First-principles data

formula & space group & case & theory & remark & distance from Gd to C (the 4 nearest C) [Å] & stretching force constant between Gd and C (the 4 nearest C) [eV/Å²] \\
\hline
3C-SiC & F-43m & Gd on Si's site, charge -1 & HSE06 & from a small supercell, whose images affect the defect strongly & 2.20 & 13.6 \\